[r2SCAN+rVV10] two-layer PtSeS: normal stiffness = 41.3 GPa/nm, shear stiffness = 38.2 GPa/nm, gap between the layers' outermost nuclei = 2.76 Å
[r2SCAN+rVV10] Cu(111)–YF3(010) (β-YF3 type) interface (remark: this method failed a lab check: a work of adhesion's change between two substrates): work of separation = 0.390 J/m², work of adhesion (at most twice the metal's surface energy) = 0.393 J/m², contact angle = 142 degrees
[r2SCAN+rVV10] P4/nmm CaHCl(001) on P4/nmm BiOI(001), fit 2: work of separation = 0.173 J/m², shortest distance across = 3.54 Å, interface dipole = 0.0871 eV
[r2SCAN+rVV10] Ba3SiO5(112) [I4/mcm] with an Ag(111) [Fm-3m] overlayer (remark: this method failed a lab check: work of separation): work of separation = 0.429 J/m²
[r2SCAN+rVV10 with HSE06 band edges] Ba3MgNb2O9(01-11) [P-3m1] on top of Ge(100) [Fd-3m]: valence offset (film less substrate) = -3.84 eV, conduction offset (film less substrate) = -0.254 eV
[r2SCAN+rVV10 with HSE06 band edges] SiSe2(010) [Ibam] on top of BaSnO3(100) [Pm-3m]: valence offset (film less substrate) = -0.527 eV, conduction offset (film less substrate) = -0.455 eV
[r2SCAN+rVV10 with HSE06 band edges] La2O3(01-11) [P-3m1] on top of GeSe(100) [Pnma]: valence offset (film less substrate) = -2.50 eV, conduction offset (film less substrate) = 1.45 eV
[r2SCAN+rVV10] TiO2(100) [P42/mnm] with a PtSn(10-11) [P63/mmc] overlayer: shortest distance across = 2.06 Å, interface dipole = -0.606 eV
[r2SCAN+rVV10] SiO2(10-10) [P3221] with a NiWO4(120) [P2/c] overlayer: shortest distance across = 1.65 Å
[r2SCAN+rVV10] Pb3O4(100) [Pbam] with a NiSi(001) [Pnma] overlayer (remark: this method failed a lab check: work of separation): work of separation = 2.75 J/m²
[HSE06 with r2SCAN's spin-orbit shift] bilayer with BN on top of PtSeTe: calculated lower sheet's gap = 1.13 eV, calculated upper sheet's gap = 5.65 eV
[DFT (r2SCAN)] P impurity in Pt at T = 650 K: segregation energy at the deepest site = -2.20 eV, volume added per dissolved atom = 1.05 Å³
[r2SCAN+rVV10] Nb3B2(100) [P4/mbm] with an Al(110) [Fm-3m] overlayer, fit 4: work of separation = 3.78 J/m², shortest distance across = 2.21 Å, contact potential = 0.187 eV
[r2SCAN+rVV10] C2/m TaSb2(20-1) on Fm-3m TiN(100): work of separation = 1.22 J/m², shortest distance across = 2.84 Å, contact potential = 2.03 eV
[r2SCAN+rVV10] TiN(001)–ZrO2(111) (baddeleyite structure) interface: spacing = 1.93 Å
[DFT (r2SCAN)] LaPtGe2 (Cmcm), (001) surface: surface energy = 1.0 J/m2